Simulation summary

the reaction 2 Ir(acac)(CO)2(g) + 11 AlH3(N(CH3)3)(g) → Ir2Al9(s) + 2 AlH2(acac)(g) + 11 N(CH3)3(g) + 4 CO(g) + 29/2 H2(g) (acac: acetylacetonate) was studied in rev-vdW-DF2 (remark: this method missed its lab check, putting depositions too far uphill), where its electronic reaction energy equals -5.51 eV, its reaction free energy with each gas at 1 bar (200 °C) equals -17.30 eV, its reaction free energy with each gas at 1 bar (300 °C) equals -19.55 eV and its reaction free energy with each gas at 1 bar (400 °C) equals -21.82 eV.

the reaction Mo(N(CH3)2)4(g) + 3 BH3(g) → Mo(s) + 3 BH2N(CH3)2(g) + HN(CH3)2(g) + H2(g) was studied in r2SCAN+rVV10//rev-vdW-DF2 (remark: this method missed its lab check, putting depositions too far uphill), where its electronic reaction energy equals -6.68 eV, its reaction free energy with each gas at 1 bar (200 °C) equals -6.98 eV, its reaction free energy with each gas at 1 bar (300 °C) equals -7.09 eV and its reaction free energy with each gas at 1 bar (400 °C) equals -7.19 eV.

the reaction Ru(cymene)(chd)(g) + 21 CH3OH(g) → Ru(s) + 21 HCHO(g) + 16 CH4(g) (chd: 1,3-cyclohexadiene, cymene: p-cymene) was studied in RPBE//rev-vdW-DF2 (remark: this method missed its lab check, putting depositions too far uphill), where its electronic reaction energy equals 4.37 eV, its reaction free energy with each gas at 1 bar (200 °C) equals -8.36 eV, its reaction free energy with each gas at 1 bar (300 °C) equals -10.44 eV and its reaction free energy with each gas at 1 bar (400 °C) equals -12.51 eV.

the reaction Al(CH3CH(CH2)CH3)3(g) + Rh(CH2CHCH2)(CO)2(g) → RhAl(s) + 3 CH3C(CH2)CH3(g) + 1/2 CH3CHCH2(g) + 1/2 CH2CCH2(g) + 2 CO(g) + 3/2 H2(g) was studied in optB88-vdW//rev-vdW-DF2 (remark: this method missed its lab check, putting depositions too far uphill), where its electronic reaction energy equals 1.62 eV, its reaction free energy with each gas at 1 bar (200 °C) equals -2.71 eV, its reaction free energy with each gas at 1 bar (300 °C) equals -3.49 eV and its reaction free energy with each gas at 1 bar (400 °C) equals -4.27 eV.

Within rev-vdW-DF2, the reaction 7 AlH3(N(CH3)3)(g) + TiBr4(g) → Al3Ti(s) + 4 AlH2Br(g) + 7 N(CH3)3(g) + 13/2 H2(g) (remark: this method missed its lab check, putting depositions too far uphill) is found to have an electronic reaction energy of 2.73 eV, a reaction free energy with each gas at 1 bar (200 °C) of -3.81 eV, a reaction free energy with each gas at 1 bar (300 °C) of -5.04 eV and a reaction free energy with each gas at 1 bar (400 °C) of -6.28 eV.

the reaction Rh(cod)Cp(g) + 69/2 O3(g) → Rh(s) + 13 CO2(g) + 69/2 O2(g) + 17/2 H2O(g) (cod: 1,5-cyclooctadiene) was studied in RPBE//rev-vdW-DF2 (remark: this method missed its lab check, putting depositions too far uphill), where its electronic reaction energy equals -122.10 eV, its reaction free energy with each gas at 1 bar (200 °C) equals -135.92 eV, its reaction free energy with each gas at 1 bar (300 °C) equals -138.93 eV and its reaction free energy with each gas at 1 bar (400 °C) equals -141.86 eV.

Within optB88-vdW//rev-vdW-DF2, the reaction 3 PtSi(s) + Pt(CH3)2(CO)2(g) → 2 Pt2Si(s) + SiO2(s) + 5/2 C(s) + 3/2 CH4(g) (remark: this method missed its lab check, putting depositions too far uphill) is found to have an electronic reaction energy of -8.12 eV, a reaction free energy with each gas at 1 bar (200 °C) of -7.62 eV, a reaction free energy with each gas at 1 bar (300 °C) of -7.52 eV and a reaction free energy with each gas at 1 bar (400 °C) of -7.42 eV.

Within RPBE//rev-vdW-DF2, the reaction Ru(tmm)(CO)3(g) + 2 SiH3Cl(g) → RuSi(s) + SiCl2(g) + 2 C2H4(g) + 3 CO(g) + 2 H2(g) (tmm: trimethylenemethane) (remark: this method missed its lab check, putting depositions too far uphill) is found to have an electronic reaction energy of 2.27 eV, a reaction free energy with each gas at 1 bar (200 °C) of -1.33 eV, a reaction free energy with each gas at 1 bar (300 °C) of -2.03 eV and a reaction free energy with each gas at 1 bar (400 °C) of -2.73 eV.